Calculated properties

Pt2LaKSb2 (Pmm2)
functional: PET-OMat-S (machine-learned potential)
remark: without LO-TO splitting
highest Γ-point phonon frequency: 185 cm-1

TiCO4 (Cmmm)
functional: SevenNet-0 (machine-learned potential)
remark: without LO-TO splitting
highest Γ-point phonon frequency: 1004 cm-1